## HCO adsorbed on N/Ti-terminated TiN(100)
r²SCAN+rVV10//rev-vdW-DF2 results
remark: the same calculation in rev-vdW-DF2 missed its lab check
formation energy referenced to gas-phase CH4, H2O and H2: 1.97 eV

## added fluorine atom in amorphous MoN, averaged over structural models, excluding tunneling
RPBE + harmonic transition-state theory on rescaled r²SCAN geometries and vibrations results
remark: not checked against measurements; a most stable site has a host atom moved to another place, and a lower one may have been missed; for H in metallic glasses such barriers are mostly above the measured ones; a learned potential made the glass; may be off by several orders of magnitude
common logarithm of the diffusion coefficient D (m² s⁻¹) at 25 °C: -50.8
common logarithm of the diffusion coefficient D (m² s⁻¹) at 100 °C: -42.0
common logarithm of the diffusion coefficient D (m² s⁻¹) at 400 °C: -26.3

## HfO2(-111) (monoclinic, hydroxylated, terminal OH 2.3/nm², bridging OH 2.3/nm²), band of the skeletal bend at CH bonded to two C (mixed with the skeletal bend at C bonded to two C and N; the 3rd highest in wavenumber of 3 such; one mode per cell) at the reacting site after the step OH* + aniline → NHPh* + H2O, lateral cell size 1.3 nm²
r²SCAN+rVV10 results
remark: not checked against measurements; the product may have lower forms
out-of-plane IR intensity per cell: 1.5 km/mol

## α-cristobalite SiO2(101) surface with 4.9 single silanol groups per nm², C atom (in C4H10AlO4; bonded to 3 H and O) of the adsorbed product of the step O-AlMe(OiPr)* + O3 → O-Al(OiPr)(OOOMe)* (earlier: AlMe2(OiPr) monomer binds at O-H and loses Me as CH4), adsorbed at an areal density of 0.61/nm²
r²SCAN on r²SCAN+rVV10 geometries results
remark: the product may have lower forms
Bader charge on C in the ground state: 0.46 e
Bader charge on core-ionised C, counting the hole's positive charge: -0.60 e
increase in the adsorbate's Bader electron population with the core hole (an overestimate of the charge transfer): 0.07

## N-covered Ir(111) at a coverage of 11.8 N atoms/nm², starting from the clean surface, removal of one surface atom as Ir(g), lateral cell area of 0.76 nm²
rev-vdW-DF2//r²SCAN+rVV10 results
remark: not checked against measurements; an upper bound
ΔE_removal at the most favorable site found, with any ligands drawn from the surface: 8.65 eV

## formation of IrH2Cl3 from IrCl3 and H2 by gas-phase oxidative addition
PW6B95-D3(BJ)//ωB97X-D3(BJ) results
remark: the same calculation in ωB97M-V missed its lab check on activation energies; a lower saddle may exist; strong spin-orbit coupling is left out
enthalpy of the transition state at 298 K relative to the separated reactants for step 2 of 2 on the triplet pathway: -10.5 kJ mol⁻¹

## the gas-phase dissociative electron attachment e⁻ + Zn(OtBu)2 → Zn(OtBu)⁻ + OtBu
ωB97M-V//ωB97X-D3(BJ) results
remark: not checked against measurements
thermodynamic energy threshold E_thr at 0 K: 1.99 eV

## isolated neutral Rb–Ag diatomic system, screened-to-unscreened ratio of the internuclear potential, for the lowest state found
scalar-relativistic r²SCAN results
remark: not checked against measurements
screening function at an interatomic distance of 2.2 Å: 3.53e-05
screening function at an interatomic distance of 2.4 Å: -6.01e-05
screening function at an interatomic distance of 2.6 Å: -0.000121